Computed values

crystal; symmetry; case; method; remark; formation energy [eV atom⁻¹]; experiment
cubic Na3PSe3; #198; -; PET-OMAD-S (machine-learned potential); -; -0.76; -
orthorhombic FePdB2; #38; -; DFT-PBE; -; -0.10; -
hexagonal CaInAs; #194; -; DFT (LDA); -; -0.55; -
SiC; P3m1; -; PBE+D3(BJ); -; -0.29; SiC (cubic, beta, F-43m): formation enthalpy -65.3 kJ/mol, or -0.338 eV/atom (298.15 K)
cubic DyNiSb; #216; -; DFT (LDA); -; -0.90; -
Pb8S2Se3Te3; Pmm2; -; SevenNet-l3i5 (machine-learned potential); -; -0.48; -
orthorhombic ordered Sn0.25Ge0.25Si0.5O2; #71; -; r²SCAN+rVV10; doubtful: it includes the strain energy of another functional's geometry; -2.38; -
hexagonal LaRu3Si2; #191; -; MACE-MPA-0 (machine-learned potential); -; -0.66; -
delta-MoN; P63mc; -; SevenNet-l3i5 (machine-learned potential); -; -0.43; MoN (phase not stated): formation enthalpy -17 kcal/mol
monoclinic Pt2PdNiSi4; #6; -; SCAN; doubtful: it includes the strain energy of another functional's geometry; -0.67; -
orthorhombic Ni3Pd3InSn; #25; -; DFT (r2SCAN); -; 0.12; -
GeSi4C; Imm2; -; DFT-PBEsol; -; 0.25; -
PbGeO2; P4/nmm; -; rVV10; -; -1.18; -
triclinic GeSc2Se2Te2; #1; -; AM05; doubtful: it includes the strain energy of another functional's geometry; -0.97; -
Ba2AuSbS4; Pmmm; -; LAK; doubtful: it includes the strain energy of another functional's geometry; -1.15; -
orthorhombic Cs2Au4CdS4; #72; -; PET-MAD-S 1.6 (machine-learned potential); -; -0.73; -
NaLaZr2O6; Pmma; Pmma order with 67% unlike pairs; LAK; doubtful: it includes the strain energy of another functional's geometry; -3.55; -
Bi2Mn2O7; C2/m; -; PBE+U; -; -1.48; -
hexagonal NbWS2Te2; #187; -; SCAN; doubtful: it includes the strain energy of another functional's geometry; -0.59; -
monoclinic Y3Ga2Al3N8; #6; -; MACE-MPA-0 (machine-learned potential); -; -1.11; -
rhombohedral Sc2Y2AlN5; #160; -; rev-vdW-DF2; doubtful: it includes the strain energy of another functional's geometry; -1.83; -
CrMn2As3; Pm; -; DFT-PBE; -; -0.23; -
tetragonal Sr2TiNbO6; #123; -; BLYP; -; -3.26; -
tetragonal KBiRu2O6; #123; -; DFT (r2SCAN); -; -1.25; -